{"formula": "ordered In0.5Al0.5P", "sg": "#115", "case": "Gd-for-In substitution (GdIn), with the pure elements as reservoirs", "xc": "r2SCAN with HSE06 band edges", "remark": "the guest's 4f shell is frozen; not checked against measurements", "energy of defect formation with the Fermi level at the gap centre [eV]": -0.98, "lowest-formation-energy charge state at midgap [e]": 0.00}
{"formula": "cubic Dy2O3 (dysprosia)", "sg": "Ia-3, no. 206", "case": "Dy-site Co, site 8a, first shell 6 × O at 2.28 Å on average, μ_i = μ_i(elemental)", "xc": "rev-vdW-DF2 with HSE06 band edges", "remark": "the guest's 4f shell is frozen; not checked against measurements", "energy of defect formation with the Fermi level at the gap centre [eV]": 8.18, "lowest-formation-energy charge state at midgap [e]": -1}